Computed values

TiF₄* + SiH₃* → TiF₃* + SiH₃F* on Ti₅Si₃(0001) (Si/Ti termination) by harmonic transition-state theory on rev-vdW-DF2 (remark: this method missed its lab check on barriers; the program warned about an electronic state; only an estimate, as no saddle converged) -> log10 of the forward rate constant in s⁻¹ (200 °C, per site at unit coverages) 4.4, log10 of the forward rate constant in s⁻¹ (300 °C, per site at unit coverages) 6.0, log10 of the forward rate constant in s⁻¹ (400 °C, per site at unit coverages) 7.0, log10 of the backward rate constant in s⁻¹ (300 °C, per site at unit coverages) 4.6
CH₃CHNHCH₃* → CH₃CNHCH₃* + H* on Co/Si-terminated CoSi₂(110) by harmonic transition-state theory on r2SCAN+rVV10//rev-vdW-DF2 (remark: the same calculation in rev-vdW-DF2 missed its lab check on barriers) -> log10 of the forward rate constant in s⁻¹ (200 °C) 2.7, log10 of the forward rate constant in s⁻¹ (300 °C) 4.4, log10 of the forward rate constant in s⁻¹ (400 °C) 5.7, log10 of the backward rate constant in s⁻¹ (300 °C, per site at unit coverages) 7.7
reaction Si2Cl6* → SiCl2SiCl3* + Cl* on Si-terminated PtSi(011) (axes b < a < c) precovered with 5.7 Cl per nm², lateral cell area: 1.58 nm² by harmonic transition-state theory on rev-vdW-DF2 (remark: this method missed its lab check on clean surfaces' barriers; the surface itself rearranges; DFT didn't follow the whole path; may be too fast, as any rise to the separated fragments isn't counted) -> log10 of the forward rate constant in s⁻¹ (200 °C) -11.5, log10 of the forward rate constant in s⁻¹ (300 °C) -7.5, log10 of the forward rate constant in s⁻¹ (400 °C) -4.6, log10 of the reaction probability per collision from the gas (300 °C, if the layer doesn't block it) -21.9
*CHCHCCH → *CHCCHC + *H over Ir(100) by harmonic transition-state theory on r2SCAN+rVV10//rev-vdW-DF2 (remark: the same calculation in rev-vdW-DF2 missed its lab check on barriers) -> log10 of the forward rate constant in s⁻¹ (200 °C) 5.6, log10 of the forward rate constant in s⁻¹ (300 °C) 6.9, log10 of the forward rate constant in s⁻¹ (400 °C) 7.9, log10 of the backward rate constant in s⁻¹ (300 °C, per site at unit coverages) 6.4
reaction Ti(CH₃)Cl₃* + AlH₃* → Ti(CH₃)Cl₂* + AlH₃Cl* on the Al-terminated Al₃Ti(110) surface by harmonic transition-state theory on rev-vdW-DF2 (remark: this method missed its lab check on barriers) -> log10 of the forward rate constant in s⁻¹ (200 °C, per site at unit coverages) 5.7, log10 of the forward rate constant in s⁻¹ (300 °C, per site at unit coverages) 7.0, log10 of the forward rate constant in s⁻¹ (400 °C, per site at unit coverages) 7.9, log10 of the backward rate constant in s⁻¹ (300 °C, per site at unit coverages) 8.2
elementary step Al(N(CH₃)₂)2* + RuF₅* → Al(N(CH₃)₂)2F* + RuF₄* on RuAl(110) with mixed Al/Ru termination by harmonic transition-state theory on RPBE//rev-vdW-DF2 (remark: a lower path, on which other bonds change too, may exist) -> log10 of the forward rate constant in s⁻¹ (200 °C, per site at unit coverages) 7.0, log10 of the forward rate constant in s⁻¹ (300 °C, per site at unit coverages) 8.1, log10 of the forward rate constant in s⁻¹ (400 °C, per site at unit coverages) 8.8, log10 of the backward rate constant in s⁻¹ (300 °C, per site at unit coverages) -9.8
the reaction Al(CH3CH(CH2)CH3)2(dmap)* → Al(CH3CH(CH2)CH3)(dmap)* + CH3CH(CH2)CH3* on Al-terminated NiAl(100), dmap: 1-dimethylamino-2-propoxide by harmonic transition-state theory on RPBE//rev-vdW-DF2 -> log10 of the forward rate constant in s⁻¹ (200 °C) 8.4, log10 of the forward rate constant in s⁻¹ (300 °C) 9.1, log10 of the forward rate constant in s⁻¹ (400 °C) 9.6, log10 of the backward rate constant in s⁻¹ (300 °C, per site at unit coverages) -0.6, log10 of the reaction probability per collision from the gas (300 °C) -7.9
the reaction Mo(CH2CHCHCH2)3* → Mo(CH2CHCHCH2)2(CH2CHCHCH)* + H* on Mo(110) precovered with 1.7 CH2CHCHCH2 per nm², 1.75 nm² cell by harmonic transition-state theory on rev-vdW-DF2 (remark: this method missed its lab check on clean surfaces' barriers; may be too fast, as any rise to the separated fragments isn't counted) -> log10 of the forward rate constant in s⁻¹ (200 °C) 12.3, log10 of the forward rate constant in s⁻¹ (300 °C) 12.5, log10 of the forward rate constant in s⁻¹ (400 °C) 12.6
Ni(CO)₄* → Ni(CO)₃* + CO* on the (111) face of NiSi, Ni/Si-terminated, with 5.2 Cl nm⁻² preadsorbed, lateral cell area: 1.16 nm² by harmonic transition-state theory on RPBE//rev-vdW-DF2 (remark: an adsorbed state may be short-lived; the barrier may be far too high, as the path may not begin at the reactant's lowest pose; the layer rearranges into a higher form than its reference, and a lower one may exist; the search may have missed a lower arrangement of the layer; the barrier may be far too high, as the top wasn't joined to the reactant; no saddle, as the path falls straight to the products; may be too fast, as any rise to the separated fragments isn't counted; the reactant is unbound in this method, so this means little) -> log10 of the forward rate constant in s⁻¹ (200 °C) -10.3, log10 of the forward rate constant in s⁻¹ (300 °C) -6.6, log10 of the forward rate constant in s⁻¹ (400 °C) -4.0
the reaction Pt(C2H5)F5* + H* → PtF5* + C2H6* on Pt(111) by harmonic transition-state theory on r2SCAN+rVV10//rev-vdW-DF2 (remark: the same calculation in rev-vdW-DF2 missed its lab check on barriers; only an estimate, as no saddle converged) -> log10 of the forward rate constant in s⁻¹ (200 °C, per site at unit coverages) -6.8, log10 of the forward rate constant in s⁻¹ (300 °C, per site at unit coverages) -3.2, log10 of the forward rate constant in s⁻¹ (400 °C, per site at unit coverages) -0.6, log10 of the backward rate constant in s⁻¹ (300 °C, per site at unit coverages) -0.2
the reaction WF6* → WF5* + F* on Si-terminated tetragonal WSi2(112) precovered with 7.2 H per nm², 1.24 nm² cell by harmonic transition-state theory on r2SCAN+rVV10//rev-vdW-DF2 (remark: the same calculation in rev-vdW-DF2 missed its lab check on clean surfaces' barriers; the layer rearranges into a higher form than its reference, and a lower one may exist; only an estimate, as no saddle converged; may be too fast, as any rise to the separated fragments isn't counted) -> log10 of the forward rate constant in s⁻¹ (200 °C) 4.6, log10 of the forward rate constant in s⁻¹ (300 °C) 5.9, log10 of the forward rate constant in s⁻¹ (400 °C) 6.8
the reaction Al(CH3CH(CH2)CH3)3I* → Al(CH3CH(CH2)CH3)2I* + CH3CH(CH2)CH3* on Al-terminated D023-ZrAl3(110) by harmonic transition-state theory on r2SCAN+rVV10//rev-vdW-DF2 (remark: the same calculation in rev-vdW-DF2 missed its lab check on barriers; an adsorbate has partly split; an earlier saddle may be higher; the saddle is mainly another motion than the bond's breaking) -> log10 of the forward rate constant in s⁻¹ (200 °C) 2.4, log10 of the forward rate constant in s⁻¹ (300 °C) 4.1, log10 of the forward rate constant in s⁻¹ (400 °C) 5.3
reaction Cu(acac)* + H* → Cu* + Hacac* on Al/Cu-terminated θ-CuAl2(101), Hacac: acetylacetone (enol), acac: acetylacetonate by harmonic transition-state theory on r2SCAN+rVV10//rev-vdW-DF2 (remark: the same calculation in rev-vdW-DF2 missed its lab check on barriers; the surface itself rearranges; a lower path, on which other bonds change too, may exist; an earlier saddle may be higher) -> log10 of the forward rate constant in s⁻¹ (200 °C, per site at unit coverages) -8.2, log10 of the forward rate constant in s⁻¹ (300 °C, per site at unit coverages) -4.5, log10 of the forward rate constant in s⁻¹ (400 °C, per site at unit coverages) -1.9, log10 of the backward rate constant in s⁻¹ (300 °C, per site at unit coverages) 5.2
dissociation step SiC(CH₃)(NCH₃)₂(ad) → MeC(NMe)2(ad) + Si(ad) on Co(0001), Me-amd: N,N'-dimethylacetamidinate by harmonic transition-state theory on r2SCAN+rVV10//rev-vdW-DF2 (remark: the same calculation in rev-vdW-DF2 missed its lab check on barriers; no saddle was found on the path) -> log10 of the forward rate constant in s⁻¹ (200 °C) 13.0, log10 of the forward rate constant in s⁻¹ (300 °C) 13.1, log10 of the forward rate constant in s⁻¹ (400 °C) 13.1, log10 of the backward rate constant in s⁻¹ (300 °C, per site at unit coverages) 5.1
CHC* → C2* + H* on the Mo/Si-terminated (110) surface of tetragonal MoSi₂ by harmonic transition-state theory on optB88-vdW//rev-vdW-DF2 (remark: the same calculation in rev-vdW-DF2 missed its lab check on barriers) -> log10 of the forward rate constant in s⁻¹ (200 °C) 3.4, log10 of the forward rate constant in s⁻¹ (300 °C) 5.2, log10 of the forward rate constant in s⁻¹ (400 °C) 6.5, log10 of the backward rate constant in s⁻¹ (300 °C, per site at unit coverages) 5.6
HI* + F* → HF* + I* on Ru(0001) predosed to 11.8 F per nm², lateral cell area: 1.02 nm² by harmonic transition-state theory on rev-vdW-DF2 (remark: this method missed its lab check on clean surfaces' barriers; the barrier may be far too high, as the top wasn't joined to the reactant; a lower path, on which other bonds change too, may exist; no saddle, as the path falls straight to the products) -> log10 of the forward rate constant in s⁻¹ (200 °C, per site at unit coverages) 8.1, log10 of the forward rate constant in s⁻¹ (300 °C, per site at unit coverages) 8.8, log10 of the forward rate constant in s⁻¹ (400 °C, per site at unit coverages) 9.3
ligand-loss step (cyclo[C(CHCH₃)CHCHCHCH])Rh(COD)(ad) → cyclo[C(CHCH₃)CHCHCHCH](ad) + Rh(COD)(ad) on the (111) facet of Rh, cod: 1,5-cyclooctadiene by harmonic transition-state theory on RPBE//rev-vdW-DF2 (remark: an adsorbate's ring lies on the surface, and has nearly left its metal) -> log10 of the forward rate constant in s⁻¹ (200 °C) 13.0, log10 of the forward rate constant in s⁻¹ (300 °C) 13.1, log10 of the forward rate constant in s⁻¹ (400 °C) 13.1
reaction Al(EtCp)Cl2* → AlCl2* + (EtCp)* on Al/Co-terminated CoAl(110) by harmonic transition-state theory on rev-vdW-DF2 (remark: this method missed its lab check on barriers; an adsorbate's ring lies on the surface, and has nearly left its metal; the program warned about an electronic state) -> log10 of the forward rate constant in s⁻¹ (200 °C) 7.2, log10 of the forward rate constant in s⁻¹ (300 °C) 8.3, log10 of the forward rate constant in s⁻¹ (400 °C) 9.1
reaction Rh(CH2CHCH2)(CO)2* → Rh(CH2CHCH2)(CO)* + CO* on Si-terminated MnP-type RhSi(011) (axes b < a < c) precovered with 7.6 CH3 per nm², lateral cell area: 1.58 nm² by harmonic transition-state theory on rev-vdW-DF2 (remark: this method missed its lab check on clean surfaces' barriers; the layer rearranges into a higher form than its reference, and a lower one may exist; the barrier may be far too high, as the path may not begin at the reactant's lowest pose; the search may have missed a lower arrangement of the layer; may be too fast, as any rise to the separated fragments isn't counted) -> log10 of the forward rate constant in s⁻¹ (200 °C) 4.8, log10 of the forward rate constant in s⁻¹ (300 °C) 6.3, log10 of the forward rate constant in s⁻¹ (400 °C) 7.3
the reaction Ni(CH2CHCH2)(Cp)* + H* → Ni(CH2CHCH2)* + CpH* on Si-terminated NiSi2(111) precovered with 5.2 H per nm², 1.15 nm² cell by harmonic transition-state theory on optB88-vdW//rev-vdW-DF2 (remark: the same calculation in rev-vdW-DF2 missed its lab check on clean surfaces' barriers; the barrier may be too high, as the path starts above the reactants' lowest state; the barrier may be too low, as DFT didn't follow the whole path; a lower path may have been missed; DFT didn't follow the whole path; may be too fast, as any rise to the separated fragments isn't counted) -> log10 of the forward rate constant in s⁻¹ (200 °C, per site at unit coverages) 2.0, log10 of the forward rate constant in s⁻¹ (300 °C, per site at unit coverages) 4.0, log10 of the forward rate constant in s⁻¹ (400 °C, per site at unit coverages) 5.5
reaction Co(CH₂CHCH₂)(CO)₃* → Co(CH₂CHCH₂)(CO)₂* + CO* on Co/Si-terminated CoSi(100) precovered with 2.6 CH₂CHCH₂ per nm², lateral cell area: 1.56 nm² by harmonic transition-state theory on rev-vdW-DF2 (remark: this method missed its lab check on clean surfaces' barriers; the barrier may be too high, as the path starts above the reactants' lowest state; may be too fast, as any rise to the separated fragments isn't counted) -> log10 of the forward rate constant in s⁻¹ (200 °C) 4.2, log10 of the forward rate constant in s⁻¹ (300 °C) 5.9, log10 of the forward rate constant in s⁻¹ (400 °C) 7.1
dissociation of CH₂* into CH* and H* on the Si-terminated TaSi₂(101̄2) surface precovered with 15.7 Si atoms/nm², lateral cell area: 1.53 nm² by harmonic transition-state theory on r2SCAN+rVV10//rev-vdW-DF2 (remark: the same calculation in rev-vdW-DF2 missed its lab check on clean surfaces' barriers; the layer has a lower arrangement that the search missed; the barrier may be too high, as the path starts above the reactants' lowest state; the surface itself rearranges; the layer is metastable; only an estimate, as no saddle converged) -> log10 of the forward rate constant in s⁻¹ (200 °C) -5.3, log10 of the forward rate constant in s⁻¹ (300 °C) -2.1, log10 of the forward rate constant in s⁻¹ (400 °C) 0.2
the reaction Si3H8* → SiH3SiH2SiH2* + H* on Ni-terminated δ-Ni2Si(100) (axes b < a < c) precovered with 5.7 Cl per nm², 1.05 nm² cell by harmonic transition-state theory on r2SCAN+rVV10//rev-vdW-DF2 (remark: the same calculation in rev-vdW-DF2 missed its lab check on clean surfaces' barriers; an adsorbed state may be short-lived; it may split as it lands) -> log10 of the forward rate constant in s⁻¹ (200 °C) 11.5, log10 of the forward rate constant in s⁻¹ (300 °C) 11.4, log10 of the forward rate constant in s⁻¹ (400 °C) 11.4
reaction Ti(CH3)2Cp2* → Ti(CH3)2(Cp)* + (Cp)* on Si-terminated C54-TiSi2(111) precovered with 8.8 Si per nm², lateral cell area: 1.82 nm² by harmonic transition-state theory on rev-vdW-DF2 (remark: this method missed its lab check on clean surfaces' barriers; a pose with a barely broken bond is lower; an adsorbed state may be short-lived; the search may have missed a lower arrangement of the layer; may be too fast, as any rise to the separated fragments isn't counted) -> log10 of the forward rate constant in s⁻¹ (200 °C) -0.7, log10 of the forward rate constant in s⁻¹ (300 °C) 1.6, log10 of the forward rate constant in s⁻¹ (400 °C) 3.2